First-principles data

| Crystal | Case | Theory | Remark | Result |
|---|---|---|---|---|
| CH<sub>3</sub>CH<sub>2</sub>CH<sub>2</sub>_ad → CH<sub>3</sub>CH<sub>2</sub>CH_ad + H_ad on Al-terminated γ-TiAl (110) | - | RPBE//rev-vdW-DF2 | not checked against measurements | reaction energy (each species adsorbed separately) 0.02 eV |
| hydroxylated α-Al<sub>2</sub>O<sub>3</sub>(0001) surface (15.3 bridging OH nm⁻²) | reaction O-H* + HfI4 → O-HfI3* + HI (first ligand exchange), 1.37 nm² cell | rev-vdW-DF2//r2SCAN+rVV10 | not checked against measurements | reaction energy (from the separated reactants to the separated products) -1.35 eV; reaction energy (from the separated reactants to the separated products, at the best site found) -1.87 eV; reaction energy (from the separated reactants to the adsorbed products, before desorption) -1.74 eV; desorption energy of the gaseous product 0.40 eV |